DFT results

* amorphous InGaZnO₄ cooled from the melt at 3 K/ps, O atom (bonded to 2 In and 1 Ga; 3.22 Å from the defect) at interstitial H (charge -1; as H on metal; nearest metals Ga at 1.6 Å, Zn at 2.0 Å, Ga at 2.7 Å, Ga at 2.8 Å and Zn at 3.0 Å): r2SCAN meta-GGA (remark: not checked against measurements; a learned potential made the glass; usually not the lowest form at this charge; without the cell's charged background, about 0.2 eV higher per unit of positive charge; with the core hole its sign may differ) O 1s binding energy shift in the initial-state approximation, relative to the O mean in the pristine film 0.02 eV, initial-state chemical shift of the O 1s XPS binding energy from the same atom's defect-free value 0.23 eV